Computed values

amorphous indium zinc oxide with an atomic In:Zn ratio of 2:1, O atom (bonded to 3 In and 1 Zn; 3.32 Å from the defect) at an O vacancy (charge +2; the missing O was bonded to 2 In and 1 Zn; nearest metals In at 2.4 Å, Zn at 2.6 Å, In at 2.8 Å, In at 3.0 Å and In at 3.1 Å) by HSE06 on r2SCAN geometries (remark: such values missed their lab check; a learned potential made the glass; the sign means little, as η is near 1) -> quadrupole coupling C_Q of ¹⁷O -2.55 MHz
amorphous phase of In-Ga-Zn-O with 1:1:2 cation stoichiometry, O atom (bonded to 2 Ga and 1 Zn; 3.02 Å from the defect) at an O vacancy holding one H (charge +1; as H on metal; the missing O was bonded to 2 Ga and 1 Zn; nearest metals Ga at 1.8 Å, Zn at 2.2 Å, Ga at 2.9 Å, Zn at 3.1 Å and Zn at 3.2 Å) by r²SCAN (remark: such values missed their lab check; a learned potential made the glass; includes a lasting rearrangement of the glass) -> quadrupole coupling C_Q of ¹⁷O 3.79 MHz, field-gradient asymmetry η 0.34
amorphous InGaZnO4 of low density (4.75 g/cm³), O atom (bonded to 2 In, 1 Ga and 1 Zn; 2.43 Å from the defect) at an O vacancy (charge +2; the missing O was bonded to 1 In, 1 Ga and 2 Zn; nearest metals Zn at 1.9 Å, Ga at 2.2 Å, In at 2.6 Å, Zn at 2.7 Å and Zn at 3.0 Å) by HSE06 on r2SCAN geometries (remark: such values missed their lab check; a learned potential made the glass; includes a lasting rearrangement of the glass) -> quadrupole coupling C_Q of ¹⁷O -1.03 MHz
amorphous indium gallium oxide with an atomic In:Ga ratio of 1:5, O atom (bonded to 1 In and 2 Ga at 1.85 to 2.05 Å), defect-free, melt-quenched sample 8 by LAK on r2SCAN geometries (remark: such values missed their lab check; a learned potential made the glass) -> quadrupole coupling C_Q of ¹⁷O 4.67 MHz
amorphous indium gallium oxide with an atomic In:Ga ratio of 3:1, O atom (bonded to 4 In; to 3 In without the defect; 3.58 Å from the defect) at interstitial H (charge -1; as a hydroxyl; nearest metals In at 2.6 Å, In at 2.6 Å, In at 2.9 Å, In at 3.2 Å and In at 3.5 Å) by LAK on r2SCAN geometries (remark: such values missed their lab check; a learned potential made the glass; metals trap two of the electrons, and in HSE06 such forms are almost never as stable as charge +1) -> quadrupole coupling C_Q of ¹⁷O 1.55 MHz
amorphous gallium zinc oxide with an atomic Ga:Zn ratio of 5:1, O atom (bonded to 4 Ga at 1.88 to 2.14 Å), defect-free, melt-quenched sample 7 by r2SCAN with semicore states (remark: such values missed their lab check; a learned potential made the glass) -> quadrupole coupling C_Q of ¹⁷O -1.82 MHz
amorphous phase of In-Ga-Zn-O with 4:1:1 cation stoichiometry, O atom (bonded to 3 In and 1 Ga at 1.88 to 2.32 Å), defect-free, melt-quenched sample 7 by r2SCAN with semicore states (remark: such values missed their lab check; a learned potential made the glass) -> quadrupole coupling C_Q of ¹⁷O -3.23 MHz
amorphous Ga-Zn oxide (Ga:Zn = 1:2), O atom (bonded to 1 Ga and 2 Zn; to 1 Ga and 3 Zn without the defect; 2.17 Å from the defect) at an O vacancy (charge +2; the missing O was bonded to 1 Ga and 3 Zn; nearest metals Ga at 2.1 Å, Zn at 2.4 Å, Zn at 2.4 Å, Zn at 2.6 Å and Zn at 3.3 Å) by HSE06 on r2SCAN geometries (remark: such values missed their lab check; a learned potential made the glass; includes a lasting rearrangement of the glass) -> quadrupole coupling C_Q of ¹⁷O 4.91 MHz
amorphous In2O3, O atom (bonded to 4 In at 2.09 to 2.26 Å), defect-free, quenched sample 6 by r2SCAN with semicore states (remark: such values missed their lab check; a learned potential made the glass) -> quadrupole coupling C_Q of ¹⁷O 2.15 MHz
amorphous indium zinc oxide with an atomic In:Zn ratio of 1:3, O atom (bonded to 2 In and 2 Zn; 2.38 Å from the defect) at interstitial H (charge -1; as H on metal; nearest metals Zn at 1.7 Å, Zn at 1.8 Å, Zn at 2.4 Å, Zn at 3.0 Å and Zn at 3.3 Å) by HSE06 on r2SCAN geometries (remark: such values missed their lab check; a learned potential made the glass; it may ionize in a larger cell; usually not the lowest form at this charge) -> quadrupole coupling C_Q of ¹⁷O 3.28 MHz
amorphous In-Ga-Zn oxide (In:Ga:Zn = 2:1:3), O atom (bonded to 1 Ga and 3 Zn at 1.94 to 2.24 Å), defect-free, quenched sample 5 by r2SCAN with semicore states (remark: such values missed their lab check; a learned potential made the glass) -> quadrupole coupling C_Q of ¹⁷O 2.71 MHz
amorphous indium zinc oxide with an atomic In:Zn ratio of 1:1, O atom (bonded to 2 In and 2 Zn at 2.00 to 2.29 Å), defect-free, melt-quenched sample 6 by r2SCAN with semicore states (remark: such values missed their lab check; a learned potential made the glass) -> quadrupole coupling C_Q of ¹⁷O -2.87 MHz
amorphous phase of In-Ga-Zn-O with 1:4:1 cation stoichiometry, O atom (bonded to 2 In and 1 Ga at 1.85 to 2.19 Å), defect-free, melt-quenched sample 6 by r2SCAN with semicore states (remark: such values missed their lab check; a learned potential made the glass) -> quadrupole coupling C_Q of ¹⁷O 5.09 MHz
a-Ga<sub>2</sub>O<sub>3</sub>, O atom (bonded to 3 Ga; 2.71 Å from the defect) at an O vacancy holding one H (charge +1; as H on metal; the missing O was bonded to 3 Ga; nearest metals Ga at 1.9 Å, Ga at 2.1 Å, Ga at 2.1 Å, Ga at 3.0 Å and Ga at 3.2 Å) by LAK on r2SCAN geometries (remark: such values missed their lab check; a learned potential made the glass) -> quadrupole coupling C_Q of ¹⁷O 5.95 MHz
amorphous phase of In-Ga-Zn-O with 10:1:1 cation stoichiometry, O atom (bonded to 3 In and 1 Zn; 2.75 Å from the defect) at interstitial H (charge -1; as H on metal; nearest metals Zn at 1.9 Å, Ga at 2.0 Å, In at 2.1 Å, In at 3.1 Å and In at 3.1 Å) by r²SCAN (remark: such values missed their lab check; a learned potential made the glass; usually not the lowest form at this charge) -> quadrupole coupling C_Q of ¹⁷O 3.83 MHz, field-gradient asymmetry η 0.25
amorphous indium gallium oxide with an atomic In:Ga ratio of 1:1, O atom (bonded to 4 Ga at 1.89 to 2.17 Å), defect-free, melt-quenched sample 5 by LAK on r2SCAN geometries (remark: such values missed their lab check; a learned potential made the glass) -> quadrupole coupling C_Q of ¹⁷O 2.87 MHz